First-principles data

Formula	Space group	System	experimental value	Theory	Remark	Result
(110)-oriented Ni$_{2}$Cu$_{3}$Al$_{5}$ surface	P4/mmm	8.3 Å slab	-	DFT (PBE)	-	mean distance to the closest neighbouring atom 2.504 Å; distance between the top and bottom atomic planes of the slab 6.496 Å; minimum atomic pair distance r$_{min}$ 2.411 Å
(100)-oriented Cu2Sb-type MnAlGe surface	P4/nmm	7.7 Å slab	-	DFT (PBEsol)	-	mean distance to the closest neighbouring atom 2.477 Å; distance between the top and bottom atomic planes of the slab 6.084 Å; minimum atomic pair distance r$_{min}$ 2.438 Å
CuPt-ordered In$_{0.5}$Ga$_{0.5}$As	R3m	Si$_{Ga}$ center, substituted fraction x = 1/7	-	DFT (PBE)	doubtful: it includes the strain energy of another functional's geometry	substitution energy 1.20 eV
wurtzite AlN	P63mc	(10-10) surface, 8.1 Å film	AlN (P63mc): ionisation energy = 9.5 eV (air-exposed epitaxial film, unchanged after sputter and anneal, synchrotron ARUPS)	HSE06@PBE	-	ionization potential (IP) 6.51 eV